Calculated properties

At the AM05 level, L12-ordered Cu3Ag ((001)-plane biaxial strain: +1%) shows an average DOS within approximately ±0.2 eV of the Fermi level of 0.271 states/eV per atom, an elastic strain energy of 1.190 meV per atom and an average of the two in-plane principal stresses (tension taken as positive) of 1.135 GPa.
According to PET-OMat-S (machine-learned potential), ordered In0.25Ga0.25Al0.5P in Pm has a cell volume per atom of 22.2 Å³ per atom.
According to PBE0, GaAlNP in R3m has a theoretical min. direct gap of 0.896 eV.
According to SevenNet-0 (machine-learned potential), ordered ScGa0.5Al0.5O3 in Cm (remark: without LO-TO splitting) has a highest Γ-point phonon frequency of 733 cm^-1.